Calculated properties

crystal  theory  remark  defect formation energy (DFE) [eV]
4-coordinated vacancy neighboring one dopant atom in Sn-doped polar HfO₂ for Δμ(O) = −2 eV  VASP (PBEsol, Makov-Payne)  Fermi level 2 eV below the conduction edge  2.76